- non-crystalline InGaZnO4 formed by cooling at 3 kelvin per picosecond, O atom (bonded to 2 In, 1 Ga and 1 Zn; 3.17 Å from the defect) at an O vacancy (charge +2; the missing O was bonded to 1 In, 2 Ga and 1 Zn; nearest metals In at 2.2 Å, Zn at 2.4 Å, Ga at 2.5 Å, Ga at 2.8 Å and In at 3.1 Å): r²SCAN (remark: not checked against measurements; a learned potential made the glass; without the cell's charged background, about 0.2 eV higher per unit of positive charge; with the core hole its sign may differ) O 1s binding energy shift in the initial-state approximation, relative to the O mean in the pristine film 0.12 eV, O 1s BE shift (initial state only, same atom, defective minus pristine) 0.29 eV
- amorphous In-Ga-Zn oxide (In:Ga:Zn = 1:3:2), O atom (bonded to 2 Ga and 2 Zn; 3.97 Å from the defect) at an O vacancy holding one H (charge +1; as H on metal; the missing O was bonded to 1 In, 1 Ga and 2 Zn; nearest metals Ga at 1.7 Å, Zn at 2.1 Å, Zn at 2.3 Å, In at 2.8 Å and Ga at 3.5 Å): r²SCAN (remark: not checked against measurements; a learned potential made the glass; without the cell's charged background, about 0.2 eV higher per unit of positive charge; with the core hole its sign may differ) O 1s binding energy shift in the initial-state approximation, relative to the O mean in the pristine film 0.22 eV, O 1s BE shift (initial state only, same atom, defective minus pristine) 0.30 eV
- amorphous In-Ga-Zn oxide (In:Ga:Zn = 1:2:1), O atom (bonded to 1 In, 1 Ga and 2 Zn; 3.18 Å from the defect) at an O vacancy holding two H (charge +2; as one H on metal and a hydroxyl; the missing O was bonded to 1 In, 2 Ga and 1 Zn; nearest metals Zn at 1.8 Å, In at 2.0 Å, Ga at 2.4 Å, Ga at 2.8 Å and Ga at 3.2 Å): r²SCAN (remark: not checked against measurements; a learned potential made the glass; includes a lasting rearrangement of the glass; without the cell's charged background, about 0.2 eV higher per unit of positive charge; with the core hole its sign may differ) O 1s binding energy shift in the initial-state approximation, relative to the O mean in the pristine film -0.06 eV, O 1s BE shift (initial state only, same atom, defective minus pristine) 0.21 eV
- a-In–Ga–Zn–O with cation ratio In:Ga:Zn = 10:1:1, O atom (bonded to 3 In; 2.79 Å from the defect) at an O vacancy (charge +2; the missing O was bonded to 4 In; nearest metals In at 2.1 Å, In at 2.4 Å, In at 2.6 Å, In at 2.6 Å and Zn at 3.4 Å): r²SCAN (remark: not checked against measurements; a learned potential made the glass; without the cell's charged background, about 0.2 eV higher per unit of positive charge; with the core hole its sign may differ) O 1s binding energy shift in the initial-state approximation, relative to the O mean in the pristine film -0.21 eV, O 1s BE shift (initial state only, same atom, defective minus pristine) 0.26 eV
- a-In–Ga–Zn–O with cation ratio In:Ga:Zn = 3:1:2, O atom (bonded to 2 Ga and 1 Zn; 3.80 Å from the defect) at interstitial H (charge +1; as a hydroxyl; nearest metals In at 2.6 Å, In at 2.7 Å, Ga at 2.9 Å, In at 3.0 Å and Ga at 3.1 Å): r²SCAN (remark: not checked against measurements; a learned potential made the glass; without the cell's charged background, about 0.2 eV higher per unit of positive charge; with the core hole its sign may differ) O 1s binding energy shift in the initial-state approximation, relative to the O mean in the pristine film 0.42 eV, O 1s BE shift (initial state only, same atom, defective minus pristine) 0.01 eV
- a-In–Ga–Zn–O with cation ratio In:Ga:Zn = 1:1:4, O atom (bonded to 2 In, 1 Ga and 1 Zn; 3.54 Å from the defect) at an O vacancy holding one H (charge -1; as H on metal; the missing O was bonded to 1 In and 3 Zn; nearest metals Ga at 1.5 Å, In at 1.8 Å, Zn at 2.5 Å, Zn at 2.6 Å and Zn at 3.3 Å): r²SCAN (remark: not checked against measurements; a learned potential made the glass; metals trap two of the electrons, and in HSE06 such forms are almost never as stable as charge +1; without the cell's charged background, about 0.2 eV higher per unit of positive charge; with the core hole its sign may differ) O 1s binding energy shift in the initial-state approximation, relative to the O mean in the pristine film -0.05 eV, O 1s BE shift (initial state only, same atom, defective minus pristine) -0.18 eV
- amorphous In-Zn oxide (In:Zn = 1:5), O atom (bonded to 1 In and 3 Zn; 3.01 Å from the defect) at an O vacancy holding one H (charge +1; as H on metal; the missing O was bonded to 4 Zn; nearest metals Zn at 1.8 Å, Zn at 1.8 Å, Zn at 2.4 Å, Zn at 2.9 Å and Zn at 3.1 Å): r²SCAN (remark: not checked against measurements; a learned potential made the glass; without the cell's charged background, about 0.2 eV higher per unit of positive charge; with the core hole its sign may differ) O 1s binding energy shift in the initial-state approximation, relative to the O mean in the pristine film 0.23 eV, O 1s BE shift (initial state only, same atom, defective minus pristine) 0.21 eV
- amorphous gallium zinc oxide with an atomic Ga:Zn ratio of 5:1, O atom (bonded to 3 Ga; 3.42 Å from the defect) at interstitial H (charge +1; as a hydroxyl; nearest metals Zn at 2.4 Å, Ga at 2.6 Å, Ga at 2.6 Å, Zn at 2.8 Å and Zn at 2.8 Å): r²SCAN (remark: not checked against measurements; a learned potential made the glass; without the cell's charged background, about 0.2 eV higher per unit of positive charge; with the core hole its sign may differ) O 1s binding energy shift in the initial-state approximation, relative to the O mean in the pristine film -0.35 eV, O 1s BE shift (initial state only, same atom, defective minus pristine) 0.12 eV
- amorphous In-Ga-Zn oxide (In:Ga:Zn = 4:2:3), O atom (bonded to 1 In and 2 Zn; to 2 In and 2 Zn without the defect; 1.88 Å from the defect) at interstitial H (charge -1; as a hydroxyl; nearest metals Zn at 2.5 Å, In at 2.5 Å, In at 2.5 Å, In at 2.7 Å and Zn at 2.9 Å): r²SCAN (remark: not checked against measurements; a learned potential made the glass; it may ionize in a larger cell; metals trap two of the electrons, and in HSE06 such forms are almost never as stable as charge +1; without the cell's charged background, about 0.2 eV higher per unit of positive charge; with the core hole its sign may differ) O 1s binding energy shift in the initial-state approximation, relative to the O mean in the pristine film -0.09 eV, O 1s BE shift (initial state only, same atom, defective minus pristine) -0.68 eV
- a-In–Ga–Zn–O with cation ratio In:Ga:Zn = 2:2:1, O atom (bonded to 4 In; 3.95 Å from the defect) at interstitial H (charge +1; as a hydroxyl; nearest metals Zn at 2.4 Å, In at 2.4 Å, Zn at 2.6 Å, Ga at 2.7 Å and Zn at 2.9 Å): r²SCAN (remark: not checked against measurements; a learned potential made the glass; without the cell's charged background, about 0.2 eV higher per unit of positive charge; with the core hole its sign may differ) O 1s binding energy shift in the initial-state approximation, relative to the O mean in the pristine film 0.39 eV, O 1s BE shift (initial state only, same atom, defective minus pristine) 0.10 eV
- a-In–Ga–Zn–O with cation ratio In:Ga:Zn = 1:3:6, O atom (bonded to 1 Ga and 2 Zn; 2.82 Å from the defect) at an O vacancy (charge +2; the missing O was bonded to 1 Ga and 3 Zn; nearest metals Zn at 2.1 Å, Zn at 2.4 Å, Ga at 2.5 Å, Ga at 2.9 Å and Zn at 3.2 Å): r²SCAN (remark: not checked against measurements; a learned potential made the glass; the structure isn't a minimum in HSE06; includes a lasting rearrangement of the glass; without the cell's charged background, about 0.2 eV higher per unit of positive charge; with the core hole its sign may differ) O 1s binding energy shift in the initial-state approximation, relative to the O mean in the pristine film 0.08 eV, O 1s BE shift (initial state only, same atom, defective minus pristine) 0.39 eV
- a-In–Ga–Zn–O with cation ratio In:Ga:Zn = 2:1:1, O atom (bonded to 2 In and 2 Zn; 3.43 Å from the defect) at an O vacancy (charge 0; the missing O was bonded to 2 Ga and 1 Zn; nearest metals Zn at 1.5 Å, Ga at 1.6 Å, Ga at 2.3 Å, Ga at 2.5 Å and Ga at 3.4 Å): r²SCAN (remark: not checked against measurements; a learned potential made the glass; with the core hole its sign may differ) O 1s binding energy shift in the initial-state approximation, relative to the O mean in the pristine film 0.10 eV, O 1s BE shift (initial state only, same atom, defective minus pristine) -0.12 eV
- a-In–Ga–Zn–O with cation ratio In:Ga:Zn = 2:1:2, O atom (neighbours Ga at 1.80 Å (which has 4 O), Ga at 1.89 Å (3 O), Zn at 1.95 Å (5 O); 3.0 Å from the defect) at an O vacancy holding one H (charge -1; as H on metal; the missing O was bonded to 1 In, 1 Ga and 2 Zn; nearest metals Ga at 1.5 Å, In at 1.9 Å, Zn at 2.2 Å, In at 3.0 Å and In at 3.6 Å): r²SCAN (remark: not checked against measurements; a learned potential made the glass; metals trap two of the electrons, and in HSE06 such forms are almost never as stable as charge +1; without the cell's charged background, about 0.2 eV higher per unit of positive charge; with the core hole its sign may differ) O 1s binding energy shift in the initial-state approximation, relative to the O mean in the pristine film -0.27 eV, O 1s BE shift (initial state only, same atom, defective minus pristine) -0.34 eV
- a-In–Ga–Zn–O with cation ratio In:Ga:Zn = 1:1:2, O atom (bonded to 2 Ga and 1 Zn; 2.93 Å from the defect) at an O vacancy (charge 0; the missing O was bonded to 2 Ga and 1 Zn; nearest metals Ga at 1.6 Å, Ga at 1.6 Å, Zn at 2.4 Å, Zn at 3.2 Å and Zn at 3.6 Å): r²SCAN (remark: not checked against measurements; a learned potential made the glass; with the core hole its sign may differ) O 1s binding energy shift in the initial-state approximation, relative to the O mean in the pristine film -0.06 eV, O 1s BE shift (initial state only, same atom, defective minus pristine) -0.09 eV
- a-In–Ga–Zn–O with cation ratio In:Ga:Zn = 5:1:3, O atom (bonded to 3 In; to 3 In and 1 Zn without the defect; 1.94 Å from the defect) at an O vacancy (charge +2; the missing O was bonded to 3 In and 1 Zn; nearest metals Zn at 2.1 Å, In at 2.5 Å, In at 2.8 Å, In at 2.9 Å and Zn at 3.2 Å): r²SCAN (remark: not checked against measurements; a learned potential made the glass; includes a lasting rearrangement of the glass; without the cell's charged background, about 0.2 eV higher per unit of positive charge; with the core hole its sign may differ) O 1s binding energy shift in the initial-state approximation, relative to the O mean in the pristine film 0.20 eV, O 1s BE shift (initial state only, same atom, defective minus pristine) 0.09 eV
- a-In–Ga–Zn–O with cation ratio In:Ga:Zn = 4:1:1, O atom (bonded to 1 In, 1 Ga and 1 Zn; 3.22 Å from the defect) at an O vacancy (charge +2; the missing O was bonded to 3 In and 1 Ga; nearest metals In at 2.2 Å, In at 2.4 Å, Ga at 2.6 Å, In at 2.8 Å and In at 3.8 Å): r²SCAN (remark: not checked against measurements; a learned potential made the glass; without the cell's charged background, about 0.2 eV higher per unit of positive charge; with the core hole its sign may differ) O 1s binding energy shift in the initial-state approximation, relative to the O mean in the pristine film 0.63 eV, O 1s BE shift (initial state only, same atom, defective minus pristine) 0.33 eV
- a-In–Ga–Zn–O with cation ratio In:Ga:Zn = 3:2:1, O atom (bonded to 2 In and 1 Ga; 3.82 Å from the defect) at an O vacancy (charge +2; the missing O was bonded to 2 In, 1 Ga and 1 Zn; nearest metals Zn at 2.5 Å, In at 2.8 Å, Ga at 2.8 Å, In at 3.3 Å and In at 3.5 Å): r²SCAN (remark: not checked against measurements; a learned potential made the glass; includes a lasting rearrangement of the glass; without the cell's charged background, about 0.2 eV higher per unit of positive charge; with the core hole its sign may differ) O 1s binding energy shift in the initial-state approximation, relative to the O mean in the pristine film 0.62 eV, O 1s BE shift (initial state only, same atom, defective minus pristine) 0.08 eV
- amorphous indium gallium oxide with an atomic In:Ga ratio of 1:1, O atom (bonded to 1 In and 2 Ga; 3.11 Å from the defect) at interstitial H (charge -1; as H on metal; nearest metals In at 1.9 Å, In at 2.3 Å, In at 2.7 Å, In at 3.2 Å and Ga at 3.4 Å): r²SCAN (remark: not checked against measurements; a learned potential made the glass; usually not the lowest form at this charge; without the cell's charged background, about 0.2 eV higher per unit of positive charge; with the core hole its sign may differ) O 1s binding energy shift in the initial-state approximation, relative to the O mean in the pristine film 0.33 eV, O 1s BE shift (initial state only, same atom, defective minus pristine) -0.05 eV
- amorphous In-Ga-Zn oxide (In:Ga:Zn = 3:1:1), O atom (bonded to 1 In, 1 Ga and 2 Zn; 3.28 Å from the defect) at an O vacancy (charge 0; the missing O was bonded to 3 In; nearest metals In at 1.7 Å, In at 2.0 Å, In at 2.6 Å, Zn at 3.3 Å and In at 3.6 Å): r²SCAN (remark: not checked against measurements; a learned potential made the glass; with the core hole its sign may differ) O 1s binding energy shift in the initial-state approximation, relative to the O mean in the pristine film -0.44 eV, O 1s BE shift (initial state only, same atom, defective minus pristine) -0.22 eV
- amorphous indium zinc oxide with an atomic In:Zn ratio of 1:2, O atom (neighbours Zn at 1.88 Å (which has 3 O), In at 2.16 Å (5 O), In at 2.23 Å (6 O), In at 2.51 Å (6 O); 2.62 Å from the defect) at an O vacancy (charge +2; the missing O was bonded to 2 In and 2 Zn; nearest metals In at 2.2 Å, Zn at 2.3 Å, Zn at 2.4 Å, In at 2.6 Å and Zn at 3.4 Å): r²SCAN (remark: not checked against measurements; a learned potential made the glass; includes a lasting rearrangement of the glass; without the cell's charged background, about 0.2 eV higher per unit of positive charge; with the core hole its sign may differ) O 1s binding energy shift in the initial-state approximation, relative to the O mean in the pristine film 0.43 eV, O 1s BE shift (initial state only, same atom, defective minus pristine) 0.96 eV